## Cl–H bond cleavage in HCl* on Si-terminated Mo3Si(110) precovered to 11.8 N per nm², lateral cell area: 1.35 nm²
RPBE//rev-vdW-DF2 results
remark: the surface itself rearranges; the layer rearranges into a higher form than its reference, and a lower one may exist; the layer has a lower arrangement that the search missed; counts from the reactant's rearranged layer; the top may be too high, as its layer is in a higher form than the reactant's; may include a further rebuilding of the surface; the barrier may be far too high, as the top wasn't joined to the reactant; no saddle, as the path falls straight to the products
energy of the proposed path's top above the separately adsorbed products: 3.03 eV

## the reaction O2* → 2 O* on Ru(10-15) precovered with 2.2 tmm per nm², 1.35 nm² cell, tmm: trimethylenemethane
r2SCAN+rVV10//rev-vdW-DF2 results
remark: the same calculation in rev-vdW-DF2 missed its lab check on clean surfaces' barriers; the layer rearranges into a lower form than its reference; counts from the reactant's rearranged layer; the search may have missed a lower arrangement of the layer; no saddle was found on the path
energy of the proposed path's top above the separately adsorbed products: 3.86 eV